Calculated properties

crystal; system; functional; remark; ΔV_vac relative to the unmodified surface, referenced to the bulk-like potential in the slab interior [eV]
H-terminated Ge(100)-(2×1), one H per dimer atom, with 2.3 HF per nm² adsorbed; simulation cell with a 1.28 nm² cross-section parallel to the surface; r²SCAN+rVV10; "a rebuilt layer, which a real surface needn't reach; this method missed its lab check on level shifts"; 0.47
rutile-type GeO₂(110) slab with 5.6 HF per nm² adsorbed on its originally bare surface; simulation cell with a 1.07 nm² cross-section parallel to the surface; r²SCAN+rVV10; sensitive to the slab's thickness; -0.21